* Au3BaSi (I4mm, No. 107): r2SCAN+SOC DOS near EF (about ±0.2 eV) 0.389 states/eV per atom
* Pt2NbSe4Te2 (C2/m, No. 12): HSE06 hybrid DFT calculated band gap 0.0 eV
* GeSi2C2Sn (P3m1, No. 156), +5.4% shear deformation between [1-100] and [11-20]: DFT (PBEsol) DOS near EF (about ±0.2 eV) 0.160 states/eV per atom, Drude plasma energy ħω_p averaged over directions 3.383 eV, direction-averaged ρλ 29.04 10⁻¹⁶ Ω m², energy difference ΔE with respect to the unstrained lattice 8.004 meV per atom, shear stress component 3.451 GPa
* HfSb2 (P4/nmm, No. 129), +2.25% shear deformation between [110] and [001]: r2SCAN meta-GGA lowest q = 0 optical phonon frequency ν_opt (minus sign if imaginary) 55.02 cm-1
* BiAuKRb (Ama2, No. 40): r2SCAN meta-GGA lowest q = 0 optical phonon frequency ν_opt (minus sign if imaginary) 28.42 cm-1
* BiYGd (I4/mmm, No. 139): DFT (PBEsol) atomic volume 28 Å³/atom
* Hf2N2S (P-3m1, No. 164), pressurized to 6 GPa: CHGNet 0.3.0 (machine-learned potential) atomic volume 14 Å³/atom
* NaGeP (R3m): MS1 ΔEf -0.3 eV/atom
* Bi2YO4Br (P4/mmm, No. 123): WC calculated band gap 1.3 eV
* Sr2N2Cl (C2/c), -2% biaxial strain in the (001) plane: r2SCAN meta-GGA calculated band gap 0.0 eV
* AlIn3N3Sb (Pmm2, No. 25): PET-OMat-S (machine-learned potential) lowest q = 0 optical phonon frequency ν_opt (minus sign if imaginary) 72.47 cm-1
* InCu (P63/mmc): MACE-MPA-0 (machine-learned potential) lowest q = 0 optical phonon frequency ν_opt (minus sign if imaginary) 91.14 cm-1